alumina (Al2O3), primary knock-on oxygen atom, corundum, CN = 4 (Al), 190 atoms, 0 K, one run with E_PKA = 46.9 eV, direction [0.96 -1 0.04 0.74], 29° off a PKA-to-ligand vector, impact parameter b = 0.8 Å to O 2.6 Å ahead / PBEsol on r²SCAN geometries (remark: not checked against measurements) / total formation energy of the relaxed residual defects 10.60 eV